DFT results

When chalcopyrite-type CuPN2 (+0.8% biaxial strain in the (100) plane) is calculated with GLLB-SC (remark: doubtful), the hole effective mass (harmonic mean over directions) is 1.635 m_0.
When Mg2Ni3Pt3 (space group No. 47) (on the lattice of Pt3Ni3Zn2) is calculated with PBEsol+DMFT, the calculated E_gap is 0.00 eV.